{"compound": "wurtzite AlN co-doped with Zn (33.3% of cation sites) and Ta (16.7% of cation sites)", "system": "fully relaxed Al24Zn16Ta8N48 supercell, one special quasi-random structure", "method": "r²SCAN+rVV10", "mean Bader charge of Al [e]": 2.50, "mean Bader charge of Ta [e]": 2.51, "mean Bader charge of Zn [e]": 1.11, "mean Bader charge of N [e]": -2.04}
{"compound": "tetragonal (P42/nmc) Hf0.5Zr0.5O2 with Al on 12.5% of the cation sites and compensating vacancies on 3.12% of the O sites", "system": "clamped to the polar phase's (111) plane at -2% biaxial strain, in its own lowest orientation, one quasi-random Hf14Zr14Al4O62 cell", "method": "r²SCAN+rVV10", "remark": "the tetragonal cell is distorted, and is tetragonal only on average", "mean Bader charge of Al [e]": 2.58, "mean Bader charge of Hf [e]": 2.73, "mean Bader charge of Zr [e]": 2.69, "mean Bader charge of O [e]": -1.39}
{"compound": "wz-AlN containing Mg and Hf at overall cation-site fractions of 12.5% and 12.5%, with both dopants limited to every other (0001) cation layer", "system": "σ = 0, Al36Mg6Hf6N48 supercell", "method": "r²SCAN+rVV10", "mean Bader charge of Al [e]": 2.49, "mean Bader charge of Mg [e]": 1.69, "mean Bader charge of Hf [e]": 2.32, "mean Bader charge of N [e]": -2.37}
{"compound": "rock salt AlN with Ca on 16.7% of the cation sites and Hf on 16.7% of the cation sites", "system": "stress-free, one quasi-random Al32Ca8Hf8N48 cell", "method": "r²SCAN+rVV10", "mean Bader charge of Al [e]": 2.51, "mean Bader charge of Hf [e]": 2.39, "mean Bader charge of Ca [e]": 1.40, "mean Bader charge of N [e]": -2.30}
{"compound": "wurtzite AlN co-doped with Li (8.33% of cation sites) and P (8.33% of cation sites)", "system": "fully relaxed Al40Li4P4N48 supercell, one special quasi-random structure", "method": "r²SCAN+rVV10", "mean Bader charge of Al [e]": 2.50, "mean Bader charge of Li [e]": 0.87, "mean Bader charge of P [e]": 3.43, "mean Bader charge of N [e]": -2.44}
{"compound": "antipolar orthorhombic Pbca Hf0.5Zr0.5O2 with an aluminum cation fraction of 6.25% and a compensating oxygen-vacancy concentration of 1.56% of O sites", "system": "film constrained in plane to the (111) net of the polar phase, biaxially strained by -2%, own lowest-energy orientation, alloy modeled by one Hf15Zr15Al2O63 SQS", "method": "r²SCAN+rVV10", "mean Bader charge of Al [e]": 2.60, "mean Bader charge of Hf [e]": 2.72, "mean Bader charge of Zr [e]": 2.68, "mean Bader charge of O [e]": -1.37}
{"compound": "AlN:In (33.3 cat%), layered hexagonal structure with the layers fixed flat", "system": "+2% biaxial strain relative to the wurtzite phase's (0001) plane, one Al32In16N48 SQS cell", "method": "r²SCAN+rVV10", "mean Bader charge of Al [e]": 2.51, "mean Bader charge of In [e]": 1.62, "mean Bader charge of N [e]": -2.21}
{"compound": "zb-Al0.67Sc0.33N:Lu with Lu on 8.33% of cation sites", "system": "fully relaxed Al28Sc16Lu4N48 supercell, one special quasi-random structure", "method": "r²SCAN+rVV10", "mean Bader charge of Al [e]": 2.48, "mean Bader charge of Sc [e]": 1.86, "mean Bader charge of Lu [e]": 1.90, "mean Bader charge of N [e]": -2.23}
{"compound": "monoclinic (P21/c) ZrO2 with Al on 12.5% of the cation sites and Mo on 6.25% of the cation sites", "system": "stress-free, one quasi-random Zr26Al4Mo2O64 cell", "method": "r²SCAN+rVV10", "remark": "the monoclinic phase is strongly distorted", "mean Bader charge of Al [e]": 2.59, "mean Bader charge of Zr [e]": 2.68, "mean Bader charge of Mo [e]": 2.84, "mean Bader charge of O [e]": -1.34}
{"compound": "wurtzite AlN with B on 16.7% of the cation sites", "system": "(0001) film at -1% biaxial strain, one quasi-random Al40B8N48 cell", "method": "r²SCAN+rVV10", "mean Bader charge of Al [e]": 2.50, "mean Bader charge of B [e]": 2.20, "mean Bader charge of N [e]": -2.45}
{"compound": "wurtzite AlN with 50% Sc on the cation sublattice", "system": "(0001) film, εxx = εyy = -2%, single SQS cell (Al24Sc24N48)", "method": "r²SCAN+rVV10", "mean Bader charge of Al [e]": 2.49, "mean Bader charge of Sc [e]": 1.87, "mean Bader charge of N [e]": -2.18}
{"compound": "zinc-blende-type AlN alloyed with Zn and Zr at cation fractions of 16.7% and 16.7%, respectively", "system": "fully relaxed Al32Zn8Zr8N48 supercell, one special quasi-random structure", "method": "r²SCAN+rVV10", "mean Bader charge of Al [e]": 2.49, "mean Bader charge of Zr [e]": 2.27, "mean Bader charge of Zn [e]": 1.06, "mean Bader charge of N [e]": -2.21}
{"compound": "zb-AlN:Sc with Sc on 25% of cation sites", "system": "fully relaxed Al36Sc12N48 supercell, one special quasi-random structure", "method": "r²SCAN+rVV10", "mean Bader charge of Al [e]": 2.48, "mean Bader charge of Sc [e]": 1.87, "mean Bader charge of N [e]": -2.33}
{"compound": "Ca-Zr co-doped h-BN-like AlN (12.5% Ca, 12.5% Zr of cation sites), constrained to be planar", "system": "fully relaxed Al36Ca6Zr6N48 supercell, one special quasi-random structure", "method": "r²SCAN+rVV10", "mean Bader charge of Al [e]": 2.50, "mean Bader charge of Zr [e]": 2.31, "mean Bader charge of Ca [e]": 1.40, "mean Bader charge of N [e]": -2.34}
{"compound": "wurtzite Al0.75Sc0.25N with 16.7% Y on the cation sublattice", "system": "(0001) film, εxx = εyy = -2%, single SQS cell (Al28Sc12Y8N48)", "method": "r²SCAN+rVV10", "mean Bader charge of Al [e]": 2.49, "mean Bader charge of Y [e]": 1.95, "mean Bader charge of Sc [e]": 1.87, "mean Bader charge of N [e]": -2.25}
{"compound": "wurtzite Al0.75Sc0.25N with La on 16.7% of the cation sites", "system": "(0001) film at -2% biaxial strain, one quasi-random Al28Sc12La8N48 cell", "method": "r²SCAN+rVV10", "mean Bader charge of Al [e]": 2.48, "mean Bader charge of La [e]": 1.78, "mean Bader charge of Sc [e]": 1.87, "mean Bader charge of N [e]": -2.21}